DFT results

formula & space group & method & remark & result & experimental value \\
\hline
ZrSe$_{2}$(0001)/Ta$_{3}$N$_{5}$(001) stack & - & r2SCAN+rVV10 with HSE06 band edges & - & E$_{v}$(ZrSe$_{2}$) - E$_{v}$(Ta$_{3}$N$_{5}$) -0.465 eV; E$_{c}$(ZrSe$_{2}$) - E$_{c}$(Ta$_{3}$N$_{5}$) -1.85 eV & - \\
Sn(101) on a ZrH$_{2}$(101) substrate & - & r2SCAN+rVV10 & - & work of separation 1.75 J/m²; shortest nearest-neighbour distance across the interface 2.77 Å; contact potential difference Φ(Sn) − Φ(ZrH$_{2}$) 0.261 eV & - \\
NbB(111) on a LiTaO$_{3}$(11$\bar{2}$0) substrate & - & r2SCAN+rVV10 & this method failed a lab check: work of separation & work of separation 2.23 J/m² & - \\
LiGeTe$_{2}$ & P$\bar{1}$ & r2SCAN & - & crystallographic density D$_{x}$ 4.74 g/cm³; signed distance to the hull of all other phases (positive above) -14 meV per atom; cohesive energy of the solid 3.00 eV atom⁻¹ & LiGeTe2 (triclinic): density = 4.9 g/cm³ (X-ray density) \\
InGaAs$_{2}$(110)–HfB$_{2}$ interface & - & r2SCAN & - & interfacial energy per unit area (γ$_{int}$) 1.65 J/m² & - \\
Ta$_{2}$Ni(101) on a SrN$_{6}$(011) substrate & - & r2SCAN+rVV10 & this method failed a lab check: work of separation & work of separation 3.89 J/m² & - \\
BP(110)/LuNbO$_{4}$(110) stack & - & r2SCAN+rVV10 with HSE06 band edges & - & E$_{v}$(BP) - E$_{v}$(LuNbO$_{4}$) 2.43 eV; E$_{c}$(BP) - E$_{c}$(LuNbO$_{4}$) -0.820 eV & - \\
P63/mmc V2AlC(0001) on Pnma GeSe(100) & - & r2SCAN+rVV10 & - & shortest nearest-neighbour distance across the interface 2.42 Å; interface dipole potential step ΔV 1.27 eV & - \\
vertical PtS$_{2}$/BiOI heterostructure of monolayers & - & r2SCAN+rVV10 & - & E$_{b}$ 12.7 meV/Å²; separation between the two sheets 3.55 Å; potential step due to the interface dipole 0.0966 eV & - \\
AuSn$_{4}$(010) on a Mg$_{2}$Ge(110) substrate & - & r2SCAN+rVV10 & this method failed a lab check: work of separation & work of separation 0.939 J/m² & - \\
Ni(100) on an YN(100) substrate & - & r2SCAN+rVV10 & - & shortest nearest-neighbour distance across the interface 2.04 Å; interface dipole potential step ΔV 2.11 eV & - \\
rhombohedral Al$_{2}$O$_{3}$(0001) on a CaCd$_{2}$Sb$_{2}$(0001) substrate & - & r2SCAN+rVV10 & - & work of separation 1.53 J/m²; shortest nearest-neighbour distance across the interface 2.54 Å; interface dipole potential step ΔV -0.417 eV & - \\
SrTiO$_{3}$/PbSn$_{0.5}$Ti$_{0.5}$O$_{3}$ interface, (001) orientation, at the in-plane lattice constant of SrTiO$_{3}$ & - & a dielectric-dependent hybrid + spin-orbit coupling & this method failed a lab check: barrier for electrons & E$_{c}$(PbSn$_{0.5}$Ti$_{0.5}$O$_{3}$) - E$_{c}$(SrTiO$_{3}$) 0.315 eV & - \\
Cr$_{2}$AlC(0001) on a tetragonal PbTiO$_{3}$(100) substrate & - & r2SCAN+rVV10 & this method failed a lab check: work of separation & work of separation 2.73 J/m² & - \\
Ti(0001) on a LaGa$_{2}$(0001) substrate & - & r2SCAN+rVV10 & - & work of separation 3.59 J/m²; shortest nearest-neighbour distance across the interface 2.62 Å; contact potential difference Φ(Ti) − Φ(LaGa$_{2}$) 0.476 eV & - \\
P21212 Pd7Se4(010) on P21/m TiS3(101) & - & r2SCAN+rVV10 with HSE06 band edges & this method failed a lab check: a barrier's change between two metals on one substrate & φ$_{Bn}$ 0.345 eV; φ$_{Bp}$ 0.741 eV & - \\
vertical InOCl/ZrS$_{2}$ heterostructure of monolayers & - & r2SCAN+rVV10 & - & E$_{b}$ 10.1 meV/Å²; separation between the two sheets 3.30 Å; potential step due to the interface dipole -0.0506 eV & - \\
Si(100) on a K$_{2}$Pt(111) substrate & - & r2SCAN+rVV10 & - & work of separation 1.71 J/m²; shortest nearest-neighbour distance across the interface 2.27 Å; interface dipole potential step ΔV 3.27 eV & - \\
Fm-3m TiN(100) on I4/mmm Ba2PbO4(001) & - & r2SCAN+rVV10 & this method failed a lab check: work of separation & work of separation 1.98 J/m² & - \\
Fe$_{2}$B(001) on a Sb$_{2}$Te$_{3}$(0001) substrate & - & r2SCAN+rVV10 & this method failed a lab check: work of separation & work of separation 1.75 J/m² & - \\
Ni(111) on LiGaO2(010) (β-NaFeO2 structure) & - & r2SCAN+rVV10 with HSE06 band edges & - & φ$_{Bn}$ 1.69 eV & - \\
ZnSe/Hg$_{0.375}$Zn$_{0.625}$S$_{0.5625}$Se$_{0.4375}$ interface, (001) orientation, at the in-plane lattice constant of ZnSe & - & HSE06 + spin-orbit coupling & - & E$_{c}$(Hg$_{0.375}$Zn$_{0.625}$S$_{0.5625}$Se$_{0.4375}$) - E$_{c}$(ZnSe) -0.847 eV; E$_{v}$(ZnSe) - E$_{v}$(Hg$_{0.375}$Zn$_{0.625}$S$_{0.5625}$Se$_{0.4375}$) 0.0251 eV; calculated E$_{g}$(ZnSe) 2.32 eV; calculated E$_{g}$(Hg$_{0.375}$Zn$_{0.625}$S$_{0.5625}$Se$_{0.4375}$) 1.50 eV & - \\
RuB$_{2}$(001)/LiNbO$_{3}$(11$\bar{2}$0) interface & - & r2SCAN+rVV10 with HSE06 band edges & this method failed a lab check: a barrier's change between two metals on one substrate & φ$_{Bn}$ 1.11 eV; φ$_{Bp}$ 3.92 eV & - \\
Al(100) on a BaAu$_{2}$P$_{4}$(111) substrate, fit 3 & - & r2SCAN+rVV10 & - & shortest nearest-neighbour distance across the interface 2.40 Å; interface dipole potential step ΔV 0.226 eV & - \\